Computed values

We ran r²SCAN on CrGaO3 in R32, rhombohedral and found that its formation energy is -2.23 eV/atom. When RhMg2Ge in F-43m, cubic is calculated with r²SCAN, the formation energy is -0.29 eV/atom. When FeSb2O6 in P42/mnm, tetragonal is calculated with r²SCAN, the formation energy is -1.55 eV/atom. We ran r²SCAN on PdBaGe in P213, cubic and found that its formation energy is -0.83 eV/atom. We ran optB86b-vdW on SbSiTe3 in R-3 and found that its formation energy is -0.10 eV/atom. When FeLaB in P4/nmm, tetragonal is calculated with r2SCAN+rVV10, the formation energy is -0.22 eV/atom. We ran r²SCAN on AuY2Te in Cmcm, orthorhombic and found that its formation energy is -1.25 eV/atom. When Zr3Cu4Ge6 in I4/mmm is calculated with r2SCAN+rVV10, the formation energy is -0.48 eV/atom. We ran LDA on Hf2S3 in C2/m, monoclinic and found that its formation energy is -1.70 eV/atom. We ran r2SCAN+rVV10 on Ti3Cu2 in I4/mmm and found that its formation energy is -0.07 eV/atom. When NiV12 in R-3m, rhombohedral is calculated with r²SCAN, the formation energy is 0.05 eV/atom. When GeSiSe3 in C2/m, monoclinic is calculated with HSE06+D3, the formation energy is -0.35 eV/atom. We ran r2SCAN+rVV10 on SnY4N3 in P63/mmc, hexagonal and found that its formation energy is -1.72 eV/atom. We ran r²SCAN on SnPb7Rb24F48 in P1, triclinic (no spin) and found that its formation energy is -2.75 eV/atom. We ran r2SCAN+rVV10 on SnAg4Se5 in I4/m, tetragonal and found that its formation energy is -0.20 eV/atom. When ZnCd3O4 in Pmn21, orthorhombic is calculated with r²SCAN, the formation energy is -1.29 eV/atom. When Al4Ta2Zr in I4/mmm, tetragonal is calculated with r²SCAN, the formation energy is -0.42 eV/atom. When Al4NiYGe2 in R-3m, rhombohedral is calculated with PBEsol, the formation energy is -0.51 eV/atom. When LiAg in I41/amd is calculated with r²SCAN, the formation energy is -0.15 eV/atom. We ran r2SCANh on Sc18MnY8N27 in C2/m, monoclinic and found that its formation energy is -2.01 eV/atom. When LuPrSe3 in Pnma, orthorhombic is calculated with r2SCAN+rVV10, the formation energy is -2.16 eV/atom. When VCu16Bi7O32 in C2, monoclinic is calculated with r2SCAN+U, the formation energy is -0.99 eV/atom. We ran r2SCANh on Ba8BeSn7O16 in P1 and found that its formation energy is -2.26 eV/atom. When MgBaSi in P4/nmm, tetragonal is calculated with r²SCAN, the formation energy is -0.48 eV/atom.